AuNi₂Zr (I4̄m2) | DFT-r2SCAN | states at the Fermi level: 0.30 per eV per atom
AgCd2InSe4 (I-42m) | r²SCAN+rVV10 | field gradient Vzz (Ag): 2.24 ×10²¹ V/m² | field gradient's asymmetry (Ag): 0.00 | field gradient Vzz (Cd): 0.28 ×10²¹ V/m² | field gradient's asymmetry (Cd): 0.00 | field gradient Vzz (In): -0.57 ×10²¹ V/m² | field gradient's asymmetry (In): 0.00
ordered Mg₀.₅Zn₁.₅Ir (Cmmm) | DFT-r2SCAN | mean Bader charge (Mg): 1.59 e | mean Bader charge (Ir): -1.12 e | mean Bader charge (Zn): 0.21 e
GaNi₆Mg₅ (Immm) | DFT-r2SCAN | magnetisation: 0.12 T | spin polarisation at Fermi level: 4 %